First-principles data

crystal; symmetry; case; method; remark; result
ordered Ge0.25Si0.75; C2/m; P-on-Ge substitution, 12.5% P; GFN1-xTB (tight binding); -; "calculated largest E_g near the Fermi energy 0.349 eV; calculated electronic gap between occupied and empty levels 0.000 eV"
Sn2SiGe5; Ima2; -; PET-OMat-S (machine-learned potential); -; formation energy per atom 0.07 eV per atom
ordered Ta0.5Nb0.5WSe4; Pmm2; neutral Nb antisite on the W site (site 1 of 2), 24-atom cell, from the pure elements; PBE; doubtful: it includes the strain energy of another functional's geometry; ΔE_f -0.86 eV
ferroelectric lithium niobate; R3c; neutral Li vacancy defect, 40-atom cell; PBE; -; "net magnetic moment of the simulation cell (spin only) 1 Bohr magnetons; highest spin magnetic moment among all atomic sites 0.095 Bohr magnetons"
Sb2S3; Pnma; sheet, 2 layers; PBE+D3; -; electron band mass 0.27 m0
HfMoCO; P3m1; Nb substituting for Hf, 11.1% Nb; LDA; -; DOS within ~0.4 eV of E_F 0.419 states/eV per atom
AlIn3As2Sb2; Fmm2; -; r2SCAN+D3(BJ); -; calculated electronic band gap 0.29 eV
TiTaC2; R-3m; (11-20) surface, 4.7 Å film; PET-OMat-S (machine-learned potential); -; surface energy per unit area 3.44 J/m²
ScGaAlN3(11-20) slab; P3m1; 7.6 Å film; PBEsol; -; valence band maximum below the vacuum level 4.20 eV
FeMoSi2(001) slab; P2_1; 14.0 Å film; PBE; -; "DOS within ~0.2 eV of E_F 0.841 states/eV per atom; spin polarization around the Fermi energy -12.86 %; highest spin magnetic moment among all atomic sites 1.531 Bohr magnetons"
Cs2SiCl2F4; I4/mmm; -; LDA; doubtful: the cell and its end members may not have kept one structure; energy relative to the composition-weighted average of Cs2SiF6 and Cs2SiCl6 in their Fm-3m forms 11.37 meV per atom
Sn2SiGe3; P3m1; Ga-on-Sn substitution (next to 3 Ge and 1 Si), 1 in 8; r2SCAN; -; DOS within ~0.4 eV of E_F 0.136 states/eV per atom
CoNi3B2(110) slab; Fmm2; 3.6 Å film; PBEsol; -; surface energy per unit area 2.71 J/m²
ordered Sn0.5Ge0.1Si0.4; Cm; neutral interstitial Ge, 30-atom cell; PBEsol; -; DOS within ~0.4 eV of E_F 0.365 states/eV per atom
MgVAsO6; Cm; -; PBEsol; -; "average distance from V to its 5 nearest neighbors 1.822 Å; average distance from As to its 5 nearest neighbors 1.796 Å"
ScTaRu2; Fm-3m; -; PET-MAD-S 1.6 (machine-learned potential); -; average volume per atom 16.0 Å^3/atom
ordered Ta0.5Nb0.5Sb; Imm2; Se-on-Sb substitution (next to 4 Nb and 2 Ta), 10% Se; PBEsol; -; "cell length a 3.665 Å; b lattice parameter 3.679 Å; c-axis lattice parameter 12.07 Å; average bond length at the dopant site (6 nearest neighbors) 2.654 Å; volumetric strain based on volume per atom -1.651 %"
Fe3NiB4; Pmn2_1; -; r2SCAN+rVV10; doubtful: it includes the strain energy of another functional's geometry; formation energy per atom -0.22 eV per atom
ZrSnS4; P2/m; two-dimensional crystal, 1 layer; PBE+D3(BJ); -; valence band maximum below the vacuum level 6.52 eV
CrN (chromium nitride); P-6m2; (11-20)-oriented surface, 9.4 Å film; r2SCAN+rVV10; doubtful: it includes the strain energy of another functional's geometry; surface energy per unit area 3.14 J/m²
GeSb2S2Te2; R3m; two-dimensional crystal, 2 layers; LDA; doubtful; CBM depth below vacuum 3.39 eV
AlB2-type TaB2; P6/mmm; neutral B vacancy, under +0.75% of biaxial strain in the (0001) plane, 24-atom cell, B-rich; r2SCAN; doubtful: it includes the strain energy of another functional's geometry; ΔE_f -0.37 eV
B2 iron rhodium(110) slab; -; 10.5 Å film; PBEsol; -; "spin polarization around the Fermi energy -59.54 %; highest spin magnetic moment among all atomic sites 3.234 Bohr magnetons"
Ge2BiSb3Te4Se4; Cm; -; PW91; doubtful: it includes the strain energy of another functional's geometry; energy relative to the composition-weighted average of Ge2BiSb3Te8 and Ge2BiSb3Se8 in their Cm forms 24.98 meV per atom
alpha-lithium aluminum hexahydride; -; -; HSEsol; -; "calculated largest E_g near the Fermi energy 4.524 eV; calculated electronic gap between occupied and empty levels 4.524 eV"
ordered Ga0.2Al0.8As(100) slab; Imm2; 4.1 Å film; HSE06@PBE; -; calculated min. direct gap 2.555 eV
Mg5Zn; P-62m; -; PET-OMat-S (machine-learned potential); -; formation energy per atom -0.01 eV per atom
Rb2PtS2(100) slab; Immm; 3.7 Å film; PBE; -; vacuum work function 3.08 eV
Ti2SiGe; P21/m; Ta substituting for Ti (site 1 of 4), 1 in 16; PBEsol; -; DOS within ~0.4 eV of E_F 0.453 states/eV per atom
CoAl2(11-20) slab; P-3m1; 5.5 Å film; CHGNet 0.3.0 (machine-learned potential); -; surface energy per unit area 1.35 J/m²
ordered Al0.75In0.25N; P-43m; neutral Al antisite on the In site, 32-atom cell, from the pure elements; PET-OMat-S+D3(BJ) (machine-learned potential); -; ΔE_f -3.26 eV
HfW(110) slab; Pm-3m; 14.0 Å film; r2SCAN; -; DOS within ~0.2 eV of E_F 1.368 states/eV per atom